DFT results

tetragonal InAgO (space group P4/mmm) was studied in rev-vdW-DF2, where its density of states within about 0.2 eV of the Fermi level equals 0.179 states/eV per atom, its mean Fermi velocity equals 6.440 10⁵ m/s, its elastic constant C11 equals 82.80 GPa, its elastic constant C12 equals 68.81 GPa, its elastic constant C13 equals 48.46 GPa and its elastic constant C33 equals 187.0 GPa.
half-Heusler DyNiSb was studied in PBEsol, where its density of states within about 0.2 eV of the Fermi level equals 2.881 states/eV per atom, its mean Fermi velocity equals 0.372 10⁵ m/s, its spin polarisation near the Fermi level equals -96.33 % and its largest spin moment on one atom equals 4.798 μB.
orthorhombic NbTi3Si2Ge2 (space group Pmmm) (uniaxial [001] strain of +2%) was studied in LDA, where its density of states within about 0.2 eV of the Fermi level equals 0.634 states/eV per atom, its energy relative to the unstrained cell equals 2.451 meV/atom and its uniaxial stress, positive in tension equals 2.457 GPa.
Within rSCAN, cubic titanium (Ti) (space group Im-3m) is found to have a density of states within about 0.2 eV of the Fermi level of 2.184 states/eV per atom and a mean Fermi velocity of 2.983 10⁵ m/s.